Calculated properties

We ran DFT-PBEsol on zirconium nickel platinum germanide (Zr2NiPtGe2) (P-4m2) (4 + 4 superlattice) and found that its theoretical density is 9.001 g/cm^3, its average distance from each atom to its closest neighbor is 2.583 angstrom, its lattice constant a is 4.216 angstrom, its unit cell dimension c is 24.14 angstrom, its average distance between Pt and its 8 nearest neighbours is 2.637 angstrom and its average distance between Ni and its 8 nearest neighbours is 2.549 angstrom.